Within LAK on r²SCAN geometries, an O atom (bonded to 1 In, 1 Ga and 1 Zn; 2.84 Å from the defect) at an O vacancy holding one H (charge +1; as H on metal; the missing O was bonded to 1 In, 1 Ga and 1 Zn; nearest metals Ga at 1.5 Å, Zn at 2.4 Å, In at 3.3 Å, Zn at 3.4 Å and Zn at 3.4 Å) in low-density a-InGaZnO4 (ρ = 5.24 g/cm³) (remark: such values missed their lab check; a learned potential made the glass) is found to have a quadrupole coupling C_Q of ¹⁷O of 5.10 MHz.